Cl atom loss on electron ionization of gaseous AuCl(N2) leaving a rearranged Au(N2)⁺ cation and 2 free electrons
functional: ωB97M-V//ωB97X-D3(BJ)
remark: not checked against measurements
0 K thermochemical threshold energy: 11.96 eV

the gas-phase dissociative ionization e⁻ + GaMe2I → GaMeI⁺ + CH3 + 2 e⁻
functional: r2SCAN-D4//ωB97X-D3(BJ)
remark: not checked against measurements
0 K thermochemical threshold energy: 9.67 eV

dissociative ionization of gaseous InF2(OH) into InF(OH) + F⁺ + 2 e⁻ by electron impact
functional: CCSD(T)//ωB97X-D3(BJ)
remark: not checked against measurements
0 K thermochemical threshold energy: 21.86 eV

gas-phase dissociative ionization e⁻ + In(vinyl)2 → In(vinyl)⁺ + C2H3 + 2 e⁻
functional: PBE0-D3(BJ)//ωB97X-D3(BJ)
remark: not checked against measurements
0 K thermochemical threshold energy: 8.78 eV